Simulation summary

Calculations on Ga replacing Zn adjacent to a Zn monovacancy in zincite (ZnO) (charge +1, spin 1, about Cs symmetry, nucleus: Zn with 4 O at 1.93 to 2.01 Å, 2.01 Å from the atom with the most spin, mean of 2 alike) with DD-PBE0 on HSE06 geometries (remark: the isotropic part lacks core polarization) yield an isotropic hyperfine coupling constant of ⁶⁷Zn of -8.97 MHz and a ⁶⁷Zn anisotropic hyperfine constant b (A∥ = a + 2b) of 1.12 MHz.
With r2SCAN on HSE06 geometries, we obtain for Al on Ga's site next to Zn on Ga's site in InGaZnO4 (P2/m) (Ga and Zn ordered in rows, charge 0, spin 1/2, about Cs symmetry, nucleus: Zn with 4 O at 1.94 to 1.99 Å, part of the defect, 2.54 Å from the atom with the most spin) (remark: the isotropic part lacks core polarization) an isotropic hyperfine coupling constant of ⁶⁷Zn of -18.8 MHz and a ⁶⁷Zn anisotropic hyperfine constant b (A∥ = a + 2b) of 3.57 MHz.